Calculations on BaPd2BiAs (P4mm) with TPSS (remark: doubtful: it includes the strain energy of another functional's geometry) yield an energy of mixing from BaPd2As2 and BaPd2Bi2 in the P4/mmm structure of -3.694 meV/atom.